{"compound": "Y3BiS6", "space_group": "P21/m", "method": "r2SCAN+rVV10", "magnetization M [μB/atom]": 0.00}
{"compound": "Rh3Pb2S2", "space_group": "C2/m", "method": "r2SCAN+rVV10", "magnetization M [μB/atom]": 0.00}
{"compound": "RuZn6", "space_group": "Pm-3", "method": "DFT (r2SCAN)", "magnetization M [μB/atom]": 0.10}
{"compound": "LaAgTe2", "space_group": "P3m1", "method": "DFT (r2SCAN)", "magnetization M [μB/atom]": 0.00}